Task: estimate the r²SCAN result for Fe2Ge (0001) (#164).
Answer: surface energy 1.0 J/m^2